Simulation summary

| Formula | Case | Theory | Remark | Result |
|---|---|---|---|---|
| Cl on O's site in amorphous InGaZnO4 (cooled at 270 K/ps) | Fermi level at the conduction band minimum, against ½Cl2 and ½O2 | DFT (r2SCAN) | a learned potential made the glass; not checked against measurements; some of its traps are shallow in r2SCAN, and may ionise in a larger cell | std. dev. of formation energy over sites, q = -1 0.82 eV |
| gaseous HfBr2 | - | ωB97M(2)//PBE0-D3(BJ) | - | relative energy of the triplet state (singlet = 0) 36.5 kJ mol⁻¹ |
| the reaction Al(CH3CH(CH2)CH3)3(g) + RhH(PF3)4(g) → RhAl(s) + 3 CH3C(CH2)CH3(g) + 4 PF3(g) + 2 H2(g) | - | CCSD(T) with measured sublimation enthalpies and rev-vdW-DF2's formation energy of the solid | - | enthalpy of reaction at 298 K 1.65 eV |
| N–Cs pair (neutral atoms, isolated) | lowest electronic state found, relative to the separated-atom limit | scalar-relativistic MP2 | not checked against measurements | energy relative to the separated atoms at R = 0.2 Å 7107.3 eV; energy relative to the separated atoms at R = 0.25 Å 4386.4 eV; energy relative to the separated atoms at R = 0.3 Å 2893.7 eV; energy relative to the separated atoms at R = 0.35 Å 2017.7 eV; energy relative to the separated atoms at R = 0.4 Å 1456.2 eV; energy relative to the separated atoms at R = 0.45 Å 1066.5 eV |